| Formula | Space group | System | Theory | Mean relative phonon linewidth at room temperature (BTE, r2SCAN) [%] | Coherence fraction κ_C/(κ_P + κ_C) at room temperature from r2SCAN BTE calculations [%] |
|---|---|---|---|---|---|
| Mg2ZrCrC2N2 | P63/mmc | temperature: 300 | Boltzmann equation in r2SCAN | 1.29 | 1.75 |